DFT results

According to r2SCAN+rVV10, cubic Li3NbS4 in Pm-3m, no. 221 has a density of 3.26 g/cm³, a cohesive energy of 4.10 eV/atom and a states at Fermi level of 0.515 per eV per atom. Experimentally, Li3NbS4 (rock salt) has a density of 2.92 g/cm³ (powder, mechanochemically prepared, may contain amorphous phase, gas pycnometry).
According to r2SCAN, monoclinic thorium titanate in C2/c, no. 15 has a magnetic moment of 0.00 μB/atom.